DFT results

According to DFT (r2SCAN), a Zn(i) center in beta-silicon nitride (space group P6_3/m) (charge-neutral) (remark: rough, as an atom is too loosely held to be harmonic) has an on-site spring constant k_min of zinc in the most compliant direction of 0.7 eV/Å², a Zn self-force constant in the principal direction of intermediate stiffness of 6.9 eV/Å² and an on-site force constant of Zn along the stiffest direction of 6.9 eV/Å².